211 MAX phase AlNb$_2$C, Ca atom occupying a Nb lattice site, Ca doping level: 25%; PBEsol; density of states within about 0.4 eV of the Fermi energy: 0.548 states/eV per atom
Zn$_2$Cu$_7$ in P$\bar{6}$2m; PBEsol; mean atomic volume: 11.8 A^3/atom
Zr$_3$HfCN$_3$ in P4mm, neutral Zr vacancy (next to 4 C and 2 N), supercell of 32 atoms; r²SCAN+SOC; density of states within about 0.4 eV of the Fermi energy: 0.208 states/eV per atom
InAl7As7Sb in Cm, neutral As vacancy (site 7 of 7), 48-atom cell, from the pure elements; r2SCAN (remark: doubtful); E$_f$: 4.55 eV
Ta8W in I4/mmm, neutral W-on-Ta antisite (14-fold site), 27-atom cell; r2SCAN; average outward displacement of the defect's nearest neighbors: -0.015 angstrom; greatest distance moved by any host atom: 0.042 angstrom
ScAl4N5 in Cm, O substituting for N (site 4 of 5), 1 in 15; r2SCAN; total magnetic moment per cell: 1 Bohr magnetons; maximum site-projected spin moment: 0.128 Bohr magnetons
ordered GaSe$_{0.75}$S$_{0.25}$ in C2/m, freestanding sheet, 3-layer-thick film; r²SCAN+D3(BJ) (remark: doubtful); ionization potential: 5.61 eV
Mn$_2$YGeSi in I4mm; PBEsol; mean atomic volume: 15.6 A^3/atom
Mo$_3$CsS$_3$ (0001) surface in P6$_3$/m, film 8.8 angstroms in thickness; HSE06; theoretical minimum direct band gap: 0.223 eV
Cu$_2$SiS$_2$Se in Imm2; PBEsol (remark: doubtful: the gap is so narrow that the bands may be inverted); m$_e$*: 0.30 m_0
RhCu in I41/amd; HSE12; density of states within about 0.2 eV of the Fermi energy: 0.394 states/eV per atom; Fermi velocity averaged over the Fermi surface: 4.361 10⁵ m/s
ordered In$_{0.125}$Ga$_{0.875}$Se$_{0.75}$S$_{0.25}$ in P3m1, Cd atom occupying an In lattice site, 1 in every 4 substituted; r²SCAN+D3(BJ) (remark: doubtful); total magnetic moment per cell: 0.333 Bohr magnetons; maximum site-projected spin moment: 0.018 Bohr magnetons
LaSrO$_4$ (010) surface in Cm, film 10.1 angstroms in thickness; WC; WF: 4.25 eV
ZnBeS$_2$ (100) surface in Pna2$_1$, film 9.3 angstroms in thickness; PBEsol; surface energy γ: 0.56 J/m^2
NbPtSi in Pnma, (010) surface, 5.7 Å film; LDA; density of states within about 0.2 eV of the Fermi energy: 0.845 states/eV per atom
orthorhombic Ti₃MoIr(001) surface in Cmcm, No. 63, thickness t = 4.4 Å; r²SCAN+SOC (remark: doubtful: it includes the strain energy of another functional's geometry); surface energy γ: 2.29 J/m^2